Sr3TaN3 in P63/m / DFT-r2SCAN / energy offset between the first and second valence bands: 0.00 eV
rhombohedral Rb3SnBr6 in R-3 / r²SCAN+rVV10 shifted to the HSE06 gap / calculated offset of the absorption onset above the band gap: 0.21 eV / direct optical absorption onset E_onset at 10 μm⁻¹: 3.72 eV / 589 nm absorption coefficient due to k-conserving transitions: 0.00 per μm / ideal solar cell efficiency η (thickness L = 0.5 μm, direct absorption): 4.8 %
triclinic tin(II) thiocyanate (Sn(SCN)2) in P-1 / r²SCAN+rVV10 / C11: 15.8 GPa / C12: 9.7 GPa / C13: 12.4 GPa / C22: 62.4 GPa / C23: 8.6 GPa / C33: 23.0 GPa
MgZnTe2 in Pmn21 / r²SCAN+rVV10 / cell volume per atom: 30.7 A^3/atom
orthorhombic Ra2Au in Pnnm / DFT-r2SCAN / occupation n_5d per Au atom: 9.8 / gold 5d band centre (filled states only, Fermi level at zero): -4.80 eV
orthorhombic RbGdMnS3 in Cmcm / r²SCAN+rVV10 / E_form: -1.78 eV atom⁻¹
orthorhombic Cs2MnTaS4 in Fddd / r²SCAN+rVV10 / E_form: -1.34 eV atom⁻¹
cubic ZrFe4In in F-43m / DFT-r2SCAN / net magnetization: 1.46 Bohr magnetons per atom